Calculated properties

Compound & Symmetry & System & Theory & Remark & Result \\
\hline
MnP-type PtSi & - & - & PET-OMat-S (machine-learned potential) & - & bulk modulus 177 GPa \\
Zn$_{4}$CdS$_{2}$Se$_{3}$(100) surface & Imm2 & film 3.9 angstroms in thickness & GGA-PBEsol & - & surface energy 0.3 J/m2 \\
Zr3Nb2TaGe4 & P2/m & - & r²SCAN & - & density 8.631 g/cm³; mean distance to the nearest neighbour 2.658 Å; lattice constant a 6.995 Å; lattice constant b 3.652 Å; lattice constant c 7.012 Å; β of the conventional cell 90.55 ° \\
CuTiGe & Pnma & (010) surface, 9.5 Å film & DFT-LDA & - & work function 4.6 eV \\
Ga$_{5}$InSe$_{2}$S$_{4}$ & Cm & two-dimensional structure, 1 layer thick & TASK & - & calculated band gap 3.3 eV \\
AgPtZr$_{4}$ & P4/mmm & Cu atom occupying a Pt lattice site (Cu$_{Pt}$), substitution level 1/4 & GGA-PBEsol & - & density of states within about 0.4 eV of the Fermi level 0.681 states/eV per atom \\
Cs$_{2}$HOCl(010) surface & P2$_{1}$/m & film 9.3 angstroms in thickness & HSE & - & calculated band gap 4.6 eV \\
BaPt2CuGa4 & R-3m & neutral O interstitial, 32-atom cell & HSE & - & density of states within about 0.4 eV of the Fermi level 0.321 states/eV per atom \\
MgHg3SeTe3 & R3m & (11-20) surface, 6.8 Å film & HSE & - & electron affinity 3.9 eV \\
Sn$_{2}$InPt$_{3}$La$_{3}$ & Amm2 & - & LDA (VWN) & - & density of states within about 0.4 eV of the Fermi level 0.443 states/eV per atom \\
CuRh$_{2}$Nb & P4/mmm & Ni atom occupying a Cu lattice site (Ni$_{Cu}$), substitution level 1/8 & GGA-PBEsol & - & substitution energy -0.4 eV \\
AlSe & Cm & - & r2SCAN+D3(BJ) & - & bulk modulus 31 GPa \\
Ti$_{6}$C$_{5}$(110) surface & C2/m & film 8.7 angstroms in thickness & GGA-PBEsol & - & surface energy 3.0 J/m2 \\
Pt2B & P63/mmc & Sb substituting for Pt, 1 in 16 & GGA-PBEsol & - & substitution energy 0.9 eV \\
AlGa$_{4}$N$_{2}$As$_{3}$ & R3m & - & r²SCAN & - & density of states within about 0.2 eV of the Fermi level 0.067 states/eV per atom \\
RhNaSe$_{2}$ & R3m & - & GGA-PBEsol & - & bulk modulus 60 GPa \\
Zr2C & R-3m & - & MS0 & - & density of states within about 0.2 eV of the Fermi level 0.535 states/eV per atom; mean Fermi velocity 3.970 10⁵ m/s \\
cubic Mg$_{2}$Ge & - & In atom occupying a Mg lattice site (In$_{Mg}$), substitution level 1/16 & DFT-LDA & - & calculated gap between filled and empty levels 0.000 eV \\
Ga$_{2}$Ti$_{5}$N$_{3}$ & R-3m & - & LAK & - & density of states within about 0.4 eV of the Fermi level 0.441 states/eV per atom \\
Ti2FePtSb2 & I-42d & (110) surface, 8.5 Å film & GGA-PBEsol & - & ionization energy 4.4 eV \\
Sc5SbTe4 & I4/m & S substituting for Te, 1 in 12 & r²SCAN & - & density of states within about 0.4 eV of the Fermi level 0.618 states/eV per atom \\
SrCaPb & Pnma & Ga substituting for Pb, 1 in 8 & GGA-PBEsol & doubtful: the moment doesn't fit the electron count, so bands are partly filled on this k-mesh & net spin moment of the cell 0.778 μB; largest spin moment on one atom 0.175 μB \\
SnCu$_{2}$In$_{2}$ & C2/c & - & GGA-PBEsol & - & shortest distance between two atoms 2.505 Å \\
BiMnCsCl$_{6}$(11-20) surface & P312 & film 6.8 angstroms in thickness & HISS & - & ionization energy 8.2 eV \\
Ba2Zn & I4/mcm & (101) surface, 5.5 Å film & r²SCAN & - & work function 2.3 eV \\
TlNa$_{4}$I$_{5}$(010) surface & Immm & film 6.6 angstroms in thickness & r²SCAN & - & electron affinity 1.9 eV \\
Pd5Au & C2/m & (100) surface, 6.8 Å film & AM05 & - & density of states within about 0.2 eV of the Fermi level 2.210 states/eV per atom \\
CuSr$_{2}$Si(11-20) surface & R3m & film 10.4 angstroms in thickness & r²SCAN & - & surface energy 0.7 J/m2 \\
HfTi2O6 & P1 & neutral O vacancy (site 3 of 6), 36-atom cell & GGA-PBEsol & doubtful: two programs disagree under PBEsol & net spin moment of the cell 2 μB \\
GaIn$_{4}$As$_{4}$Sb & Imm2 & - & r²SCAN & - & lattice constant a 4.327 Å; lattice constant b 4.329 Å; lattice constant c 30.51 Å; density 5.522 g/cm³; mean distance to the nearest neighbour 2.624 Å; shortest distance between two atoms 2.526 Å \\
Al$_{2}$HfSc$_{9}$ & P4/mmm & neutral Sc monovacancy (V$_{Sc}$) (site 1 of 4), 24-atom cell, chemical potentials of the pure elements & r²SCAN & - & formation energy 2.5 eV \\
Ga$_{2}$AgAu$_{2}$Sc & P-3m1 & - & PET-OMAD-S (machine-learned potential) & - & lowest optical phonon at the zone centre (negative if imaginary) 29.92 cm⁻¹ \\